DFT results

- Mo$_3$B$_2$N$_6$ (#63), ISPIN = 1: r²SCAN E$_f$ -0.58 eV/atom
- Mg$_3$InN$_3$ (#46): r²SCAN volume per atom 13.0 Å3/atom
- CeOs2 (P63/mmc): r²SCAN mass per unit volume 15.82 g/cm3, energy above the lowest-energy combination of other phases 7 meV/atom, atomisation energy per atom 6.97 eV/atom, D(E$_F$) 0.99 per eV per atom
- Be$_2$AlO$_2$N (#160): HSE computed band gap 6.84 eV